Calculated properties

Compound	Symmetry	Case	Functional	Remark	Result
Sr3BiO6	R-3, #148	-0.5% uniaxial strain along [0001]	LDA	-	energy relative to the unstrained cell 0.142 meV/atom; uniaxial stress, positive in tension -0.397 GPa
Ti2V2C3	C2/m	-0.75% biaxial strain in the (001) plane	PET-MAD-S 1.6 (machine-learned potential)	-	energy relative to the unstrained cell 1.399 meV/atom; mean in-plane stress, positive in tension -2.939 GPa
Zr3Co4Si4	Immm, #71	-2.4% biaxial strain in the (001) plane	r²SCAN	doubtful	energy relative to the unstrained cell 20.38 meV/atom
AuIn2	Fm-3m	+3% biaxial strain in the (110) plane, other dimensions held	PET-MAD-S 1.6 (machine-learned potential)	-	energy relative to the unstrained cell 16.23 meV/atom; mean in-plane stress, positive in tension 3.374 GPa
Fe3GaN	Cmcm, #63	+1% biaxial strain in the (001) plane	PET-OMat-S (machine-learned potential)	-	energy relative to the unstrained cell 1.559 meV/atom; mean in-plane stress, positive in tension 2.230 GPa
NpNi2Si2	I4/mmm	+1.5% biaxial strain in the (110) plane	SevenNet-0 (machine-learned potential)	-	energy relative to the unstrained cell 3.490 meV/atom; mean in-plane stress, positive in tension 2.525 GPa
RuO4	C2/c	-1% biaxial strain in the (100) plane	r2SCAN+D3(BJ)	-	energy relative to the unstrained cell 0.638 meV/atom; mean in-plane stress, positive in tension -0.373 GPa
cubic tricopper nitride	-	-0.8% biaxial strain in the (110) plane	PBEsol	-	energy relative to the unstrained cell 0.985 meV/atom; mean in-plane stress, positive in tension -1.492 GPa
AuSbO2	R-3m, #166	-3% biaxial strain in the (0001) plane, other dimensions held	MACE-MPA-0 (machine-learned potential)	-	energy relative to the unstrained cell 14.90 meV/atom; mean in-plane stress, positive in tension -4.891 GPa
Ti5C4N	Immm, #71	+1.5% biaxial strain in the (010) plane	GFN1-xTB (tight binding)	-	energy relative to the unstrained cell 6.521 meV/atom; mean in-plane stress, positive in tension 6.634 GPa
hexagonal La2O3	P-3m1	+2% uniaxial strain along [11-20], other dimensions held	LAK	-	energy relative to the unstrained cell 3.842 meV/atom; uniaxial stress, positive in tension 3.882 GPa
TiGeSe	P4/nmm, #129	+0.5% uniaxial strain along [100]	r²SCAN	-	energy relative to the unstrained cell 0.220 meV/atom; uniaxial stress, positive in tension 0.938 GPa
laitakarite (Bi4Se3)	R-3m, #166	+1.2% uniaxial strain along [11-20]	HSE06+D3(BJ)	-	energy relative to the unstrained cell 0.764 meV/atom; uniaxial stress, positive in tension 0.705 GPa
Fe7Al	I4/mmm, #139	+2.4% biaxial strain in the (001) plane	MEAM (force field)	-	energy relative to the unstrained cell 9.110 meV/atom; mean in-plane stress, positive in tension 5.105 GPa
WS3 (tungsten(VI) sulfide)	Pm-3m, #221	+1% uniaxial strain along [111], other dimensions held	PET-OMat-S (machine-learned potential)	-	energy relative to the unstrained cell 0.961 meV/atom; uniaxial stress, positive in tension 1.214 GPa
HfMn2As2	I4/mmm, #139	+0.5% biaxial strain in the (110) plane	PET-OMat-S (machine-learned potential)	-	energy relative to the unstrained cell 0.553 meV/atom; mean in-plane stress, positive in tension 1.107 GPa